{"compound": "AlN", "system": "arsenic atom occupying an aluminum lattice site, charge -1, spin 1/2, about Cs symmetry", "method": "PBEsol on HSE06 geometries", "remark": "this charge is never the stable one", "net spin on all the Al atoms [electrons]": 0.17, "net spin on all the As atoms [electrons]": 0.43, "net spin on all the N atoms [electrons]": 0.41}
{"compound": "sapphire (Al2O3)", "system": "pair made of a chlorine atom occupying an oxygen lattice site and an interstitial hydrogen atom, charge +1, spin 1/2, about C1 symmetry", "method": "hybrid DFT (HSE06)", "remark": "this charge is never the stable one", "net spin on all the Al atoms [electrons]": 0.02, "net spin on all the Cl atoms [electrons]": 0.00, "net spin on all the H atoms [electrons]": 0.64, "net spin on all the O atoms [electrons]": 0.34}